DFT results

| crystal | space group | functional | remark | mixing enthalpy (reference states: Tc and Ni, both in space group Fm3̄m) [meV atom⁻¹] |
|---|---|---|---|---|
| TcNi | P4/mmm | PBE | doubtful: it includes the strain energy of another functional's geometry | -0.579 |